Computed values

* cubic perovskite potassium magnesium fluoride: r²SCAN+U, at the ground state's structure estimated depth of the Eu²⁺ 5d level below the conduction band minimum 0.61 eV
* fluorite-type barium bromide: r²SCAN+U, at the ground state's structure estimated depth of the Eu²⁺ 5d level below the conduction band minimum 1.30 eV
* RbMgF3 (rubidium magnesium fluoride) [P6_3/mmc, no. 194]: r²SCAN+U, at the ground state's structure estimated depth of the Eu²⁺ 5d level below the conduction band minimum 0.89 eV
* KCsSi2H6 [R-3m, no. 166]: r²SCAN+U ΔSCF estimate estimated depth of the Eu²⁺ 5d level below the conduction band minimum 1.26 eV